DFT results

[PET-OMat-S (machine-learned potential)] niobium pentoxide (space group C2/m, monoclinic): lowest optical-branch frequency at the BZ center (negative for an imaginary mode) = 71.66 cm^-1
[vdW-DF-C09] calcium telluride (space group P6_3/mmc, hexagonal) (remark: without LO-TO splitting): highest optical phonon frequency at Γ = 263 cm^-1
[PBE] In13Ni9Er4 (space group P-6m2, hexagonal): cell volume per atom = 19.5 Å^3/atom
[MACE-MPA-0 (machine-learned potential)] GeZn2PSb (space group P4mm), at 1.5 GPa: cell volume per atom = 21.8 Å^3/atom
[PBEsol] Fe2Co2PdNi3 (space group Pmm2), +3% shear strain between [100] and [010]: average nearest-neighbor distance = 2.457 angstrom, d_min(Fe–first shell) = 2.436 angstrom, maximum distance from Fe to its first-shell neighbors = 2.579 angstrom
[PBE] In2GaAlN4 (space group I-4), +1.5% biaxial strain in the (001) plane: calculated direct band gap = 0.894 eV
[BLYP] A15 Ta3Si: calculated E_g = 0.00 eV [experimental value: band gap 0 eV (A15, a metal, no gap)]
[r²SCAN] AlYLa2O6 (space group P4/mmm, tetragonal): calculated direct band gap = 2.300 eV
[HSE06@PBE] CsRb3F2Br2 (space group I4/mmm): calculated direct band gap = 5.805 eV
[PBE+D3(BJ)+SOC] indium monoselenide, 2D sheet, isotropic in-plane strain of -0.75%: directionally averaged hole effective mass (harmonic mean) = 4.354 m_e
[PBEsol] Cd3HgTe4 (space group P-43m), at 2 GPa: calculated E_g = 0.36 eV [experimental value: Cd0.75Hg0.25Te (alloy, F-43m): optical gap 1.15 eV (film, electrodeposited as x = 0.72, annealed at 300 C with Hg loss, optical absorption)]
[LDA] Pb3SSe2 (space group P-3m1): lowest optical-branch frequency at the BZ center (negative for an imaginary mode) = 39.98 cm^-1
[r²SCAN] Pb2ZnH6 (space group I4/mmm) (remark: doubtful: it includes the strain energy of another functional's geometry): E_form = 0.38 eV/atom
[revPBE] Sn2SiGe3 (space group Cm, monoclinic) (remark: doubtful: it includes the strain energy of another functional's geometry): E_form = 0.07 eV/atom
[PBEsol] TiHfPb2O6 (space group P4mm, tetragonal), (110) in-plane biaxial strain of -0.8%: cell volume per atom = 13.1 Å^3/atom
[PBE] Ba3PbF8 (space group Pm-3m): density ρ = 5.433 g cm⁻³, average nearest-neighbor distance = 2.646 angstrom, lattice constant a = 6.177 angstrom, avg. NN distance at the Ba site (8 neighbors) = 2.689 angstrom